DFT results

At the ωB97M-V/SMD//B3LYP-D4 level, the first TS of the aqueous Sc(OH)2(H2O)-NHSc(OH)2(H2O) + HF reaction (Sc-N bond breaking, cluster model of ScN) (3 further explicit waters, etchant at 1 mol/L, a path on which the metal first binds the new group; at this point: Sc-F forms) shows a WBI of the forming Sc–F bond of 0.12.